Sc₃Sb₂S (space group Immm) was studied in SOGGA11, where its ΔHf equals -1.4 eV atom⁻¹.
MgCr₂SnO₆ (space group R3) was studied in PBEsol, where its ΔHf equals -2.0 eV atom⁻¹.
Hf2Zr3In (space group P4/mmm) was studied in PET-OMat-S (machine-learned potential), where its ΔHf equals -0.1 eV atom⁻¹.
Within AM05, LiRuF6 (space group R-3) is found to have a ΔHf of -2.1 eV atom⁻¹.
Within LDA, Zn₂Si (space group Fm3̄m) is found to have a ΔHf of 0.1 eV atom⁻¹.
Within PBEsol, HfZrCu2 (space group P4mm) is found to have a ΔHf of -0.1 eV atom⁻¹.
Within HSE06, InGa₂AlSb₄ (space group Amm2) is found to have a ΔHf of -0.2 eV atom⁻¹.
Within LDA, RbMgBi (space group P4/nmm) is found to have a ΔHf of -0.5 eV atom⁻¹.
Ta₂NbHfN₄ (space group Pmm2) was studied in HSE06, where its ΔHf equals -1.3 eV atom⁻¹.
Within SevenNet-0 (machine-learned potential), EuNi3 (space group R-3m) is found to have a ΔHf of -0.1 eV atom⁻¹.
Sc₂TeSe (space group R3m) was studied in HSE06 (remark: doubtful: it includes the strain energy of another functional's geometry), where its ΔHf equals -1.6 eV atom⁻¹.
Within LDA, Rb2PdF2IBr (space group Pm) (remark: doubtful: it includes the strain energy of another functional's geometry) is found to have a ΔHf of -1.8 eV atom⁻¹.
Ta₄TeSe₇ (space group P3m1) was studied in optB86b-vdW (remark: doubtful: it includes the strain energy of another functional's geometry), where its ΔHf equals -0.7 eV atom⁻¹.
Within LDA, SnPt2S6 (space group C2/m) (remark: doubtful: it includes the strain energy of another functional's geometry) is found to have a ΔHf of -0.6 eV atom⁻¹.
Within LDA, MoWCo6 (space group Cmmm) (remark: doubtful: it includes the strain energy of another functional's geometry) is found to have a ΔHf of -0.1 eV atom⁻¹.
Pb₂GaNbO₆ (space group P4/mmm) was studied in optB88-vdW (remark: doubtful: it includes the strain energy of another functional's geometry), where its ΔHf equals -2.1 eV atom⁻¹.
Within PET-OMat-S (machine-learned potential), Li₃H₃N₂ (space group Pm) is found to have a ΔHf of -0.5 eV atom⁻¹.
Within MACE-MPA-0 (machine-learned potential), Ta₂MoWC₂ (space group P3m1) is found to have a ΔHf of -0.3 eV atom⁻¹.
IrMnTe₄ (space group P2/m) was studied in vdW-DF-cx (remark: doubtful: it includes the strain energy of another functional's geometry), where its ΔHf equals -0.1 eV atom⁻¹.
HfWTi₂Si₄ (space group Pm) was studied in AM05, where its ΔHf equals -0.7 eV atom⁻¹.
CsRhS₂ (space group Immm) was studied in PET-OMat-S (machine-learned potential), where its ΔHf equals -0.7 eV atom⁻¹.
Within r²SCAN+SOC, TiWMo₂Si₈ (space group Pmmm) is found to have a ΔHf of -0.4 eV atom⁻¹.
GeSe₂O₆ (space group P2₁/c) was studied in r²SCAN+D3(BJ), where its ΔHf equals -1.1 eV atom⁻¹.
Within PET-MAD-S 1.6 (machine-learned potential), Rh₆As₃P (space group Fmm2) is found to have a ΔHf of -0.6 eV atom⁻¹.
Al₄As₃Sb (space group Pmm2) was studied in LDA (remark: doubtful: it includes the strain energy of another functional's geometry), where its ΔHf equals -0.4 eV atom⁻¹.
LaCo2Ga5 (space group Immm) was studied in SevenNet-l3i5 (machine-learned potential), where its ΔHf equals -0.5 eV atom⁻¹.
Zr₂Ru₃Sn (space group P3̄m1) was studied in r2SCAN, where its ΔHf equals -0.7 eV atom⁻¹.
Within r²SCAN+rVV10, BaO4Br2 (space group Ccce) (remark: doubtful: it includes the strain energy of another functional's geometry) is found to have a ΔHf of -1.0 eV atom⁻¹.
Within PBEsol, Ta₂Hf₃VC₃ (space group P3m1) is found to have a ΔHf of -0.6 eV atom⁻¹.
Within LDA, Sn₂PbSiO₈ (space group Cmmm) (remark: doubtful: it includes the strain energy of another functional's geometry) is found to have a ΔHf of -2.0 eV atom⁻¹.
Mg2ZnCd2O5 (space group Imm2) was studied in r²SCAN+D3(BJ)-ATM (remark: doubtful: it includes the strain energy of another functional's geometry), where its ΔHf equals -1.9 eV atom⁻¹.
WMoVCrC2 (space group P4mm) was studied in MACE-MPA-0 (machine-learned potential), where its ΔHf equals -0.1 eV atom⁻¹.